formula, symmetry, method, result
Cs2Pb2TeSe2, #12, HSE06, calculated min. direct gap 0.78 eV; calculated band gap with SOC 0.57 eV; calculated smallest direct gap including spin–orbit coupling (SOC) 0.57 eV
rubidium mercury neptunium selenide Rb2HgNp2Se6, #12, HSE06, calculated min. direct gap 1.99 eV
barium ruthenium fluoride BaRuF6, #166, GW (G0W0 from r²SCAN), calculated min. direct gap 3.56 eV; QP weight at the VBM 0.76; quasi-particle pole strength at the conduction band bottom 0.76
Nb4Co5Sb5, I-4, HSE06, calculated min. direct gap 1.80 eV; calculated band gap with SOC 1.48 eV; calculated smallest direct gap including spin–orbit coupling (SOC) 1.80 eV
BaSr4Cu2N4, P4/ncc, HSE06, calculated min. direct gap 0.78 eV; calculated band gap with SOC 0.69 eV; calculated smallest direct gap including spin–orbit coupling (SOC) 0.75 eV
barium indium tungsten oxide Ba2InWO6, #139, HSE06, calculated min. direct gap 1.52 eV
Cs3Bi2Br6Cl3, P-3m1, HSE06, calculated min. direct gap 3.34 eV; calculated band gap with SOC 2.41 eV; calculated smallest direct gap including spin–orbit coupling (SOC) 2.57 eV
copper ruthenium oxide CuRuO4, #30, HSE06, calculated min. direct gap 1.20 eV